Computed values

compound	case	method	remark	IAO-derived net atomic charge q(Ge) in the ground state [e]
GeO$_{2}$-covered Ge(001)	Ge atom (bonded to 1 H at 1.62 Å and 3 Ge at 2.44 Å; bonded to the added H; 3.9 Å into the Ge from the interface) at interstitial H (charge -1; 5.0 Å into the Ge from the interface) in a stack	HSE	one small model of the interface	0.06